Calculated properties

| crystal | space group | system | theory | remark | result |
|---|---|---|---|---|---|
| one W atom on free-standing graphene with a four-atom hole (one C and its three neighbours) whose 6 rim atoms each carry one H | - | where it lands, in a periodic sheet of 74 atoms | r²SCAN+rVV10 | - | work function (on the atom's side) 4.18 eV |
| aqueous reaction H3PO4 + Zn(OH)(OZn(OH)(H2O)2)(H2O)2 → Zn(OH)(OP(O)(OH)2)(H2O)2 + Zn(OH)2(H2O)2 | - | undissociated species, c = 1 mol/L, pure H2O as implicit solvent only | LC-ωPBE-D3(BJ)/SMD//B3LYP-D4 | checked against only a few measurements | Gibbs energy of reaction at 25 °C -20.7 kJ/mol |
| (Li, P)-codoped w-GaN with Li on 4.17% and P on 4.17% of cation sites | - | fully relaxed Ga₄₄Li₂P₂N₄₈ supercell, one special quasi-random structure | r²SCAN+rVV10 | - | volume per cation site 22.37 Å³; c/a ratio 1.629; mean internal parameter u 0.3767 |
| hydrolytic cleavage in water of the germanium–hydrogen bond of germanium modeled as a GeH(GeH₃)₂–H cluster | - | direct pathway with no adduct intermediate, in pure water, 4 extra water molecules treated explicitly | ωB97M-V/SMD//B3LYP-D4 | this method missed its lab check; ωB97M-V's barriers for Ge and SiGe are far above those from measured etch rates | gas-phase electronic part of the Gibbs energy barrier at 25 °C 168.9 kJ/mol; continuum solvation part of the Gibbs energy barrier at 25 °C -26.7 kJ/mol; zero-point part of the Gibbs energy barrier at 25 °C -6.9 kJ/mol; thermal enthalpy part of the Gibbs energy barrier at 25 °C -3.5 kJ/mol; entropic (-TΔS) part of the Gibbs energy barrier at 25 °C 58.1 kJ/mol |
| θ-Al2O3 | C2/m | vacancy of Al next to a vacancy of O, charge 0, spin 1/2, on the Al site with 4 O at a mean 1.77 Å and the O site with 3 Al at a mean 1.83 Å, about Cs symmetry, nucleus: Al with 6 O at 1.85 to 2.04 Å, 1.89 Å from the atom with the most spin, mean of 2 alike | DD-PBE0 on HSE06 geometries | - | quadrupole coupling eQVzz/h of ²⁷Al 3.49 MHz; net spin on the atom (in its Voronoi cell) -0.005 electrons |
| gaseous FeI2(CO)2⁻ | - | quartet, anion of: dicarbonyldiiodoiron | ωB97X-D3(BJ) | - | Fe-I distance (center to ligand) 2.593 Å; Fe-C distance (center to ligand) 1.932 Å; C-Fe-C angle 89 degrees; smallest C-Fe-I angle 108 degrees; largest C-Fe-I angle 109 degrees; I-Fe-I angle 127 degrees |
| a-Al₂O₃/a-SiO₂ stack | - | O atom (bonded to 4 Al at 1.75 to 2.28 Å; 2.1 Å from the defect's centre; 5.5 Å into the amorphous Al2O3 from the interface) at an O vacancy (charge +2; 4.4 Å into the amorphous Al2O3 from the interface) in a stack | HSE06 ΔSCF | atoms' shifts narrowly missed their lab check; one small model of the interface; includes a wider rearrangement of the stack; not converged with the cell's size | core-level O 1s binding-energy shift (relative to the mean line inside the amorphous Al2O3 without the defect) 0.90 eV |
| fluorinated silicate glass (SiOF) containing 7 at.% F (Si₃₆F₈O₆₈ cell) | - | reaction Si-F + H2 → Si-H + HF of one molecule with one Si-F bond, at one 1.58 Å bond picked for a low product, with the attacked Si bonded to 1 F and 3 O, and the leaving F to 1 Si, in the product | r²SCAN+rVV10 | the glass is a bond-switching model | Bader charge of the attacked Si 3.13 e; Bader charge of the molecule's attacking H -0.65 e |
| the aqueous reaction H3PO4 + Ga(OH)2(AsH2)(H2O) → P(O)(OH)2(OGa(OH)2(H2O)) + AsH3 | - | undissociated molecules at 1 mol/L in pure water, no explicit solvent | LC-ωPBE-D3(BJ)/SMD//B3LYP-D4 | checked against only a few measurements | Gibbs energy of reaction at 25 °C -42.1 kJ/mol |
| MoRhP | Pnma | r2SCAN structure, axes b < a < c | DFT-PBEsol | - | product ρλ of resistivity and mean free path (constant mean free path, along a) 34.4 ×10⁻¹⁶ Ω m²; product ρλ of resistivity and mean free path (constant mean free path, along b) 16.3 ×10⁻¹⁶ Ω m²; product ρλ of resistivity and mean free path (constant mean free path, along c) 39.7 ×10⁻¹⁶ Ω m²; product ρλ of resistivity and mean free path (constant mean free path, from the conductivity's mean over directions) 26.0 ×10⁻¹⁶ Ω m² |
| the aqueous cleavage of the Si-N bond of Si(NH2)2F-NHSiH3 (a cluster model of silicon nitride) by HF | - | no further explicit waters, etchant at 1 mol/L, associative path | DLPNO-CCSD(T)/CBS//B3LYP-D4 plus ωB97M-V/SMD solvation | this method missed its lab check; probably overstates the barrier, as another protonated group would leave first; ωB97M-V's Si-N barriers are far below those from measured etch rates | Gibbs energy barrier at 25 °C (largest rise from the reactants or any minimum reached first, even off the path) 134.2 kJ/mol; log10 of the Eyring rate per bond in s⁻¹ (25 °C, 1 mol/L of etchant) -10.7 |
| clean RuAl(110) | - | O atom (in Cl2MoO2; bonded to Mo, and to Al and 2 Ru of the surface) of reacted MoO2Cl2 (split into Cl2MoO (on Al and Ru) and O (on Al and Ru)), adsorbed at a surface density of 1.00 × 10¹⁴ per cm² | r²SCAN on r²SCAN+rVV10 geometries | other products may be lower | Bader charge of O (ground state) -1.24 e; Bader charge of O (with the core hole, counting its charge) -0.83 e; adsorbate's gain of Bader electrons with the core hole (which overstates the charge transfer) 0.68 |
| Al₃Ni₂ | P3̄m1 | (011̄1) slab, outer planes as cut: Ni/Al/Ni/Al at depths of 0.0/0.5/1.1/1.4 Å, axes: 4.0 × 4.0 × 4.9 Å | optB88-vdW//rev-vdW-DF2 | not checked against measurements | work function 4.70 eV |
| 4H-SiC | P63mc | B on C's site next to interstitial H, 4H polytype, charge 0, on the C site with 4 Si at 1.89 Å, atom: B with 1 H at 1.18 Å and 4 Si at 1.94 to 2.03 Å, part of the defect | HSE06 ΔSCF on r²SCAN geometries | such values missed their lab check, which had only other elements | core-level B 1s binding-energy shift (relative to B on Si's site at charge -1) -2.09 eV |
| gas-phase reaction Co(MeCp)2 + H2 → Co(MeCp)H + MeCpH | - | - | PBE0-D3(BJ) | not checked against measurements; the saddle lies below the separated products; a ground state's spin is unsure; the products need a change of spin; oxidative addition wasn't searched | activation enthalpy at 298 K (one step, from separated reactants) 132.3 kJ/mol; activation entropy at 298 K and 1 bar (one step, from separated reactants) -105 J/(mol K) |
| amorphous InGaZnO4 (cooled at 3 K/ps) | - | O atom (neighbours Ga at 1.86 Å (which has 5 O), Zn at 1.88 Å (5 O), In at 2.10 Å (6 O), Zn at 2.15 Å (5 O)), defect-free, quenched sample 3, 1 eV broadening, energy scale calibrated to ZnO's measured peak | r²SCAN with half a core hole | not checked against measurements; a learned potential made the glass | peak cross-section of the O K-edge absorption (1st of 3 peaks) 0.80 Mb; peak cross-section of the O K-edge absorption (2nd of 3 peaks) 0.90 Mb; peak cross-section of the O K-edge absorption (3rd of 3 peaks) 1.20 Mb |